With r2SCAN+U, we obtain for perovskite MoCaO₃ a stabilisation energy of spiral magnetic order with respect to the lowest-energy collinear order of 0.0 meV per magnetic atom, a share of the cost of twisting the spins removed by exchange frustration of 5 %, an angular deviation δθ from collinearity for the nearest twisted spin pair in the magnetic spiral of 0.00 ° and a twist rate of the spin spiral of 0 ° per nm. With r²SCAN, we obtain for KBaAs (F-43m) a mean atomic volume of 39.6 Å3/atom. Calculations on Bi₂CaTeSe₃ (P2/m) with r²SCAN yield a volumetric mass density of 6.31 g/cm3, an energy above the convex hull of competing phases of 20 meV per atom and a cohesive energy Ec of 3.28 eV/atom. Calculations on NiHfAs₂ (C2/m) with r2SCAN+rVV10 yield a theoretical E_gap of 0.00 eV. Calculations on the (110) surface of Ba8Mn8O21 (C2) with r²SCAN yield a surface formation energy of 1.05 J m⁻². With r²SCAN, we obtain for Sn₈Tl₄MgCs₄ (Immm) a mean atomic volume of 46.8 Å3/atom. Calculations on the (01-14) surface of NbV3Cr4Al4 (P-3m1) with PBEsol yield a surface formation energy of 2.36 J m⁻². With r²SCAN, we obtain for Zr₃GaN₅ (P2₁/c) a ΔHf of -1.39 eV/atom. With r2SCAN+rVV10, we obtain for Ti2Ni4P3 (Pm) a volumetric mass density of 6.60 g/cm3, an energy above the convex hull of competing phases of 12 meV per atom, a cohesive energy Ec of 5.39 eV/atom and a density of states at the Fermi level of 0.59 per eV per atom. Calculations on Mn₆CN₂ (I4₁/amd) with r2SCAN+rVV10 yield an energy above the convex hull of competing phases of 50 meV per atom and a density of states at the Fermi level of 0.37 per eV per atom. With HSE06, we obtain for Na2TeO3 (P21/c) a magnetic moment of 0.00 μB/atom. Calculations on Sc4InN5 (R-3m) with r²SCAN yield a volumetric mass density of 5.21 g/cm3, an energy above the convex hull of competing phases of 53 meV per atom and a cohesive energy Ec of 5.96 eV/atom. Calculations on FeIn2GaAlO6N (P63mc) with r2SCAN+U yield a shear modulus of elasticity of 80 GPa and a Young's modulus of 211 GPa. Calculations on SnMgSe (P4/nmm) with r2SCAN+rVV10 yield a volumetric mass density of 5.39 g/cm3, an energy above the convex hull of competing phases of 77 meV per atom, a cohesive energy Ec of 3.57 eV/atom and a density of states at the Fermi level of 0.17 per eV per atom. Calculations on Si2Te3 (P1) with rev-vdW-DF2 yield a mean atomic volume of 33.4 Å3/atom. Calculations on zirconium oxycarbonate (P2₁/c) with r2SCAN+rVV10 yield a ΔHf of -2.52 eV/atom.